{"compound": "AgBiCr2O8", "space_group": "I-4", "system": "applied [100]–[001] shear of +5.4%", "method": "hybrid DFT (HSE06)", "theoretical direct band gap [eV]": 2.360}
{"compound": "SnSiC2", "space_group": "P-4m2", "system": "+1.6% uniaxial strain along [100], other dimensions held", "method": "DFT (r2SCAN)", "theoretical direct band gap [eV]": 2.163}